{"formula": "monoclinic zirconium dioxide", "case": "defect pair of a C dopant on an O site and an O vacancy, charge -2, on the O site with 4 Zr at 2.15 to 2.27 Å, atom: Zr with 5 O at 2.09 to 2.26 Å and 1 C at 2.14 Å, 2.1 Å from the defect", "xc": "HSE06 ΔSCF on r2SCAN geometries", "remark": "such values missed their lab check, which had only other elements", "Zr 3d binding energy shift with respect to the pristine bulk [eV]": -2.26}
{"formula": "amorphous ZrO2 on amorphous Al2O3", "case": "Zr atom (bonded to 6 O at 1.97 to 2.25 Å; 6.0 Å into the amorphous ZrO2 from the interface) in a stack", "xc": "r2SCAN ΔSCF on HSE06 geometries", "remark": "atoms' shifts narrowly missed their lab check; one small model of the interface", "core-level shift (CLS) of Zr 3d from its mean binding energy at interior sites of the amorphous ZrO2 [eV]": -0.14}
{"formula": "o-phase Hf0.5Zr0.5O2(100) on an amorphous SiO2 layer", "case": "Zr atom (bonded to 7 O at 2.03 to 2.26 Å; 5.4 Å from the defect's centre; 6.3 Å into the orthorhombic Hf0.5Zr0.5O2 from the interface) at interstitial H (charge +1; 2.2 Å into the orthorhombic Hf0.5Zr0.5O2 from the interface) in a stack", "xc": "PBEsol ΔSCF on HSE06 geometries", "remark": "atoms' shifts narrowly missed their lab check; one small model of the interface; the alloy is an ordered stand-in", "ΔBE (Zr 3d, same atom, with defect minus without) [eV]": 0.13, "contribution of initial-state effects to the zirconium 3d XPS shift compared with the same atom without the defect [eV]": 0.15, "final-state contribution to the Zr 3d core-level shift relative to the same atom without the defect [eV]": -0.02}
{"formula": "HZO", "sg": "Pc, monoclinic", "case": "defect pair of a F dopant on an O site and a N dopant on an O site, polar orthorhombic phase, Hf and Zr in alternate (001) planes, charge -2, on the O site with 2 Zr at 2.04 to 2.16 Å and 1 Hf at 2.13 Å and the O site with 2 Hf at 2.12 to 2.24 Å and 2 Zr at 2.15 to 2.26 Å, atom: Zr with 5 O at 2.11 to 2.29 Å, 1 N at 2.13 Å and 1 F at 2.23 Å, 2.1 Å from the defect", "xc": "HSE06 ΔSCF on r2SCAN geometries", "remark": "such values missed their lab check, which had only other elements", "Zr 3d binding energy shift with respect to the pristine bulk [eV]": -1.89}